According to r2SCAN, an O atom (bonded to 1 In and 2 Ga; to 3 Ga without the defect; 2.30 Å from the defect) at an O vacancy (charge +2; the missing O was bonded to 3 In and 1 Ga; nearest metals In at 2.4 Å, In at 2.5 Å, In at 2.5 Å, Ga at 2.5 Å and Ga at 3.2 Å) in amorphous In-Ga-Zn oxide (In:Ga:Zn = 1:4:1) (remark: not checked against measurements; a learned potential made the glass; includes a lasting rearrangement of the glass; without the cell's charged background, about 0.2 eV higher per unit of positive charge; with the core hole its sign may differ) has an initial-state chemical shift of the O 1s binding energy from its mean in the defect-free film of -0.21 eV and a change in the atom's initial-state O 1s binding energy on introducing the defect of -0.26 eV.
According to HSE06, O vacancy close to the Ge(001)/Al2O3 interface (0.6 Å into amorphous Al2O3 from interface 2, the lower Ge(001) face against Al2O3, site bonded to 1 Al + 2 Ge) (remark: one site in one model; one charge is only metastable; this method missed its lab check) has an ε(0/-1) − E_VBM, Ge of 1.52 eV, an energy from the 0/-1 defect level up to the conduction band minimum of germanium of -0.85 eV, a Fermi level above the amorphous Al2O3 VBM at which charge states 0 and -1 have equal formation energy of 3.78 eV and a thermodynamic transition level (0/-1), energy below the conduction band minimum of amorphous Al2O3 of 1.66 eV.
According to RPBE//r2SCAN+rVV10, the reaction OH* + MeOH → OMe* + H2O (surface group's replacement) on hydroxylated beta-Ga2O3 (010) surface with 5.8 terminal and 5.8 bridging OH groups per square nanometre (surface supercell of 1.37 nm²) (remark: not checked against measurements) has a ΔE_ads before reaction (negative if bound) of -0.06 eV, an E_rxn (separated products vs. separated reactants) of 0.22 eV, an energy of the adsorbed products relative to the separated reactants, before desorption of -0.06 eV and a ΔE_des of the gaseous product of 0.28 eV.
At the r2SCAN+rVV10 level, CO adsorption on GaN(0001) with Cl coverage of three quarters relative to the top Ga atoms (intact molecule, surface coverage 0.95 nm^-2) (remark: distant slab atoms move, so it may depend on the cell's size; the slab has an unscreened polarization field) shows a shortest interfacial C-Ga bond, adsorbate C to substrate Ga of 2.17 Å and a largest change in carbon-oxygen bond length on adsorption of -0.003 Å.
At the PBEsol on HSE06 geometries level, Mo on Zr's site in monoclinic ZrO2 (P21/c) (charge 0, spin 1, about C1 symmetry, nucleus: O with 1 Mo at 2.02 Å and 2 Zr at 2.07 to 2.17 Å, 2.02 Å from the atom with the most spin) shows a ¹⁷O hyperfine coupling (A_xx + A_yy + A_zz)/3 of -0.36 MHz, an A_dip(¹⁷O) (A∥ = A_iso + 2A_dip) of -2.45 MHz, a nuclear quadrupole coupling constant of ¹⁷O of -2.00 MHz and a spin-up minus spin-down electron count in the atom's Voronoi cell of 0.056 electrons.
At the DD-RSH-CAM level, P_Bi in ferroelectric SBT (remark: a further charge may be stable) shows a most positive stable charge state of 2 e and a minimum stable charge state of 0.00 e.
According to r2SCAN+rVV10 on rescaled r2SCAN geometries, C_i in tantalum disilicide (No. 180) (lowest-energy site, C coordinated by 2 Si and 1 Ta, C referenced to diamond) (remark: not checked against measurements) has a solution energy without ZPE correction of 3.50 eV.
According to LAK on r2SCAN geometries, P-4m2 Si3Ge with 2.5×10²⁰ Ga atoms/cm³ occupying 0.694% of the Si positions (ordered alloy, neutral dopant supercell, mm2 site bonded to 2 Si and 2 Ge, cell not relaxed after doping (undoped r2SCAN lattice), no spin-orbit) (remark: not checked against measurements; another form is close in energy, and other methods may prefer it) has a shift of the valence band maximum on doping, referenced to the host atomic cores of 0.069 eV, a Bloch character retained by the valence band edge of 90 %, a Ga share of the VB edge of 3.0 %, a conduction-band shift ΔE_c relative to the undoped crystal, aligned at the host cores of 0.020 eV, a Bloch spectral weight of the CB edge of 99 % and a percentage contribution of gallium to the conduction band minimum (CBM) of 0.3 %.